Computed values

| Formula | System | Method | Remark | Result |
|---|---|---|---|---|
| α-cristobalite SiO2(101) surface with 4.9 single silanols/nm² | etch step (*O)3Si(CH3) + OH(g) → (*O)3Si(CH2•) + H2O(g) (OH• taking H), in-plane cell area of 1.63 nm² | r²SCAN+rVV10 | - | highest occupied level of the slab (before the step, relative to vacuum) -7.98 eV; lowest unoccupied level of the slab (before the step, relative to vacuum) -1.35 eV; change in the cell's outward dipole (at the transition state, from the surface before the step) -0.23 e Å |
| amorphous Si3N4 with 4.3 NH2 and 4.3 NH per nm² | etch step (*N)2Si(OH)2 + H2O(g) → (*N)Si(OH)3 + *NH (H2O breaking the Si-N back bond; once the site has reacted with 1 H2O), at the Si that starts bonded to O at 1.65, O at 1.66, N at 1.74 and N at 1.74 Å, whose 1.74 Å bond breaks, 1.16 nm² cell | r²SCAN+rVV10 | one patch of a glass that a learned potential made; one site of one small amorphous model; the surface is metastable, as it has a lower form | highest occupied level of the slab (before the step, relative to vacuum) -4.54 eV; lowest unoccupied level of the slab (before the step, relative to vacuum) -0.81 eV |